DFT results

| formula | symmetry | system | method | remark | ²⁹Si Fermi contact term [MHz] | axial spin-dipolar term b of the ²⁹Si A-tensor (A∥ = a$_{iso}$ + 2b) [MHz] |
|---|---|---|---|---|---|---|
| diamond cubic Si | - | substitutional silver atom (AgSi), charge 0, spin 1/2, about Cs symmetry, nucleus: Si with 3 Si at 2.33 to 2.35 Å and 1 Ag at 2.47 Å, with the most spin, mean of 2 alike | r2SCAN on HSE06 geometries | not the lowest state that a search found; not HSE06's ground state; may be spin-contaminated; sensitive to the k-mesh; rough, as it's sensitive to the k-mesh; the isotropic part lacks core polarization | -112 | -29.8 |
| β-Si3N4 | P63/m | Y on Si's site, charge -2, spin 1/2, about Cs symmetry, nucleus: Si with 4 N at 1.62 to 1.76 Å, 3.07 Å from the atom with the most spin, mean of 2 alike | DFT-HSE06 | this charge is never the stable one; the isotropic part lacks core polarization | -59.1 | -2.57 |